r2SCAN+rVV10 run on low-cristobalite SiO2(101) (single-silanol coverage: 4.9 nm⁻²), gain peak (mostly the symmetric C-H stretch of CH3 bonded to N) in the infrared difference spectrum (after less before, reacting groups only, field normal to the surface, 20 cm-1 line width) of the step O-SiMe3* + ZrCp(NMe2)3 → O-Zr(C5H5)(NMe2)2* + SiMe3(NMe2) (earlier: SiMe3(NMe2) binds at O-H and loses NMe2 as HNMe2), supercell cross-section 1.6 nm² (remark: such values missed their lab check in r2SCAN+rVV10; the product may have lower forms) finished: harmonic vibrational frequency = 2951 1/cm
HSE06 at r2SCAN's lattice run on hafnium oxide HfO2 (space group Pca2_1), tantalum–silicon defect pair (Ta_Hf–Si_Hf), charge +1, C1 symmetry, local vibrational mode: the 3rd highest of 3 (remark: its lab check passed, but had no case like this; the structure may be metastable in r2SCAN; may lie within the host's longitudinal optical band) finished: harmonic frequency = 835 1/cm
PBEsol run on clean Ru(0001) surface, band of the symmetric Ru-O stretch of O bonded to three Ru (the higher in wavenumber of 2 such; one mode per cell) at the reacting site after the step RuO4 → RuO3* + O*, supercell cross-section 1.0 nm² (remark: such values missed their lab check in r2SCAN+rVV10; the product may have lower forms) finished: harmonic vibrational frequency = 569 1/cm
PBEsol run on amorphous InGaZnO4 with 6.9 OH/nm², band of the Ga-F stretch of F bonded to Ga and W (mixed with the W-O stretch of OH bonded to Ga and W; one mode per cell) at the reacting site before the step O-WF5* + H2O → O-WF4(OH)* + HF (earlier: WF6 binds at O-H and loses F as HF), supercell cross-section 1.2 nm² (remark: such values missed their lab check in r2SCAN+rVV10; one small patch, and a learned potential made the glass) finished: harmonic vibrational frequency = 443 1/cm
r2SCAN+rVV10 run on clean Mo(110) surface, band of the symmetric C-H stretch of CH3 bonded to C (2 modes per cell) at the reacting site after the step AlMe2(OiPr) → AlMe(OiPr)* + Me*, supercell cross-section 1.1 nm² (remark: such values missed their lab check in r2SCAN+rVV10; the product may have lower forms) finished: intensity-weighted mean harmonic frequency = 3006 1/cm, 0→1 transition wavenumber (Morse oscillator estimate) = 2874 1/cm, harmonic frequency ω of the deuterated analog (D for H) = 2162 1/cm